Q: What does PBEsol give for a 5-atom niobium nucleus on the surface of monolayer MoTe2 (most stable structure located, not reacted with the substrate) (remark: the same calculation in r2SCAN+rVV10 missed its lab check; the program warned about an electronic state)?
A: The average energy per atom needed to remove all atoms of the cluster from the surface to vacuum as free atoms is 5.19 eV.

Q: What does HSE06+D3(BJ)//r²SCAN+rVV10 give for a 6-atom Nb cluster on a free monolayer of MoS2, with one top S in 16 missing (lowest form found, unreacted with the surface) (remark: the same calculation in r2SCAN+rVV10 missed its lab check; rests on an intact structure that is metastable against reacting with the surface)?
A: The average energy per atom needed to remove all atoms of the cluster from the surface to vacuum as free atoms is 5.17 eV.